DFT results

compound  symmetry  method  remark  formation energy from the elements [eV atom⁻¹]
Ti5Nb  Amm2, #38  PBEsol  -  0.05
LuAgPb  P63mc, #186  PET-OMat-S (machine-learned potential)  -  -0.32
NbRh2Cu3Al2  P3m1, #156  SevenNet-0 (machine-learned potential)  -  -0.37
Sn2Si5C4Ge3  R3m, #160  r2SCAN+rVV10  -  0.39
Al4BN4Sb  R3m, #160  vdW-DF3-opt2  doubtful: it includes the strain energy of another functional's geometry  -0.89
La5YAs6  C2/m, #12  MS-PBEl  doubtful: it includes the strain energy of another functional's geometry  -1.63
Ruddlesden–Popper K3Cd2F7  -  r2SCAN  -  -2.73
BaBiCuS2Se  Cmcm, #63  BLYP  doubtful: it includes the strain energy of another functional's geometry  -0.97
NbMoSiC3  P3m1  r2SCAN  -  0.13
TiRu2Pt  P4/mmm  r2SCAN  doubtful: it includes the strain energy of another functional's geometry  -0.50
Y2PtPd3  R-3m, #166  r2SCAN  -  -0.92
V4Mo3Ir  P4/mmm  OFR2  -  -0.23
C12H4At4Se2S4  P-1, #2  rVV10  doubtful: the cell isn't fully relaxed  0.24
Ta2Hf3CrN6  C2/m, #12  LDA  doubtful: it includes the strain energy of another functional's geometry  -1.64
Ba2IrAl  R3m, #160  rev-vdW-DF2  -  -0.35
CoPS  P21/c, #14  mBEEF  doubtful: it includes the strain energy of another functional's geometry  -0.60
As4S5  P21/m, #11  optPBE-vdW  -  -0.23
Mn2CoMg  F-43m  PBEsol  not the ground state  0.37
Ir2PtMn  Pmmm, #47  r2SCAN  -  -0.16
Fe14AlSn  Cmmm  r2SCAN  -  0.01
BaBi  P63/mmc, #194  HSE06  doubtful: it includes the strain energy of another functional's geometry  -1.02
TaNb3N4  C2/c, #15  PBEsol  -  -1.35
MnSTe  P-6m2  PET-OMat-S (machine-learned potential)  not the ground state; doubtful: it includes the strain energy of another functional's geometry  -0.23
WMoRu5Ir  P1, #1  MACE-MPA-0 (machine-learned potential)  -  -0.14
In4GeO4  Cmc21, #36  r2SCAN  -  -1.21
LuRuZn4  F-43m, #216  PBEsol  -  -0.30
Ti4Ga2Sn5Ge  Cm, #8  AM05  doubtful: it includes the strain energy of another functional's geometry  -0.33
Hf5TaGeC3  P3m1  r2SCAN-L  doubtful: it includes the strain energy of another functional's geometry  -0.57
C14H4Se12  P-1  r2SCAN+D3(BJ)  -  0.46
ScCoGa5  P4/mmm, #123  r2SCAN+rVV10  -  -0.46
Ge4S3Te  C2/c, #15  PET-OMat-S (machine-learned potential)  doubtful: it relaxed to a cell whose proportions differ from the given one's by over 8%  -0.16
Ba2Al2O5  P4/mmm  SevenNet-0 (machine-learned potential)  -  -2.80